Computed values

At the DFT (PBEsol) level, Zr3Ti3Ge2Si [P-62m] shows a lowest optical-branch frequency at the BZ center (negative for an imaginary mode) of 142.8 cm⁻¹.

At the PET-OMat-S (machine-learned potential) level, the (11-20) surface of RuNi2Cu [R3m] (7.7 Å film) shows an E_surf of 2.19 J m⁻².

According to HSE06 hybrid DFT, a thin (100)-oriented layer of Rb2NaMnF6 (~12 Å thick, outermost F replaced by Cl) has a maximum local spin moment of 3.618 μB.

At the r2SCAN-L level, tungsten incorporated on the vanadium sublattice (site 2 of 2) in V4InC2Sb [No. 187] (1 of 16 replaced) shows a density of states N(E) averaged over approximately E_F ± 0.4 eV of 0.791 states/eV per atom.

At the r2SCAN meta-GGA level, the (11-20) surface of Cd2HgSSe2 [No. 156] (8.5 Å thick film) shows an E_surf of 0.31 J m⁻².

According to DFT-LDA, the neutral bromine vacancy (site 1 of 2) in SbBrCl3 [No. 1] (30-atom simulation cell) has a total magnetic moment per cell of 1 μB and a maximum local spin moment of 0.243 μB.

According to B3LYP, nickel incorporated on the copper sublattice in Cu2TlAlSe4 [No. 121] (1 of 8 replaced) (remark: doubtful: the moment doesn't fit the electron count, so bands are partly filled on this k-mesh) has a calculated energy gap between occupied and unoccupied states of 0.000 eV, a total magnetic moment per cell of 1.25 μB and a maximum local spin moment of 1.224 μB.

According to r2SCAN+SOC, germanium incorporated on the arsenic sublattice in MgPd7As2Te2 [No. 139] (1 of 4 replaced) has a density of states N(E) averaged over approximately E_F ± 0.4 eV of 0.406 states/eV per atom.

According to HSE06 hybrid DFT, Ir4NbSn7 [No. 227] (dopants far apart) (remark: doubtful: it includes the strain energy of another functional's geometry) has a pair interaction energy E_int (negative values indicate attraction) of 0.386 eV.

According to HSE06 hybrid DFT, the (110) surface of RhSn4 [Ccce] (11.1 Å film) has a density of states N(E) averaged over approximately E_F ± 0.2 eV of 0.282 states/eV per atom.

At the HSE06 hybrid DFT level, BaPbAl4S8 [P422] shows a formation energy from the elements of -1.34 eV atom⁻¹.

At the DFT (PBEsol) level, the (11-20) surface of BeHgZn2S4 [No. 160] (7.5 Å thick film) shows a conduction band minimum below the vacuum level of 4.07 eV.

At the PET-OMat-S (machine-learned potential) level, Hf2Zr2PtAu3 [No. 107] shows a bulk modulus of 133 GPa.

According to MS-B86bl, the (11-20) surface of TiCrC [No. 160] (5.9 Å thick film) has a density of states N(E) averaged over approximately E_F ± 0.2 eV of 0.681 states/eV per atom.

At the r2SCAN meta-GGA level, lead incorporated on the aluminum sublattice in Ti2Rh2CoCuAl2 [No. 115] (1 of 8 replaced) shows an energy of substitution of 2.25 eV.

At the PBEsol+DMFT level, Co7Al [No. 225] shows a largest persistent d-electron local moment in the paramagnet of 0.736 μB and a largest instantaneous d-shell magnetic moment of 1.651 μB.

At the DFT (PBEsol) level, zirconium incorporated on the scandium sublattice in Sc2NO [No. 166] (1 of 26 replaced) shows a density of states N(E) averaged over approximately E_F ± 0.4 eV of 0.259 states/eV per atom.

At the LAK level, Pd12Al3Cd [No. 229] (remark: doubtful: it includes the strain energy of another functional's geometry) shows an enthalpy of mixing ΔH_mix from the Pm-3m end members Pd3Cd and Pd3Al of 5.352 meV/atom.

At the HSE06 hybrid DFT level, antimony incorporated on the tellurium sublattice (site 2 of 2) in Ta2MoSe4Te2 [No. 156] (1 of 8 replaced) (remark: doubtful: it includes the strain energy of another functional's geometry) shows an energy of substitution of 1.21 eV.

According to r2SCAN meta-GGA, HfZrCS [No. 160] has a lattice constant a of 3.387 Å and a c of 18.33 Å.

At the optB88-vdW level, zinc incorporated on the silver sublattice (11-fold site) in Au2Ag7 [No. 189] (1 of 21 replaced) (remark: doubtful: it includes the strain energy of another functional's geometry) shows an energy of substitution of -0.41 eV.

According to DFT (PBEsol), the (10-10) surface of YbMgSn [No. 189] (13.0 Å thick film) has an E_surf of 1.07 J m⁻².

At the r2SCAN meta-GGA level, the (100) surface of Mn5ZnGa2 [I4/mmm] (7.5 Å film) shows a density of states N(E) averaged over approximately E_F ± 0.2 eV of 0.565 states/eV per atom, a spin polarization P close to the Fermi level of -43.49 % and a maximum local spin moment of 4.072 μB.

According to PET-MAD-S 1.6 (machine-learned potential), TiNbSi [P-62m] has a lowest optical-branch frequency at the BZ center (negative for an imaginary mode) of 152.3 cm⁻¹.